{"compound": "trigonal ordered Cd₀.₅Hg₀.₅Te", "space_group": "P3m1, no. 156", "method": "LAK", "remark": "doubtful: the gap is so narrow that the bands may be crossed or inverted", "theoretical Eg (direct) [eV]": 0.055}
{"compound": "cubic gallium arsenide", "system": "at 2 GPa", "measured": "GaAs (cubic, F-43m) at ambient pressure: band gap 1.42 eV (direct)", "method": "WC", "theoretical Eg (direct) [eV]": 0.542}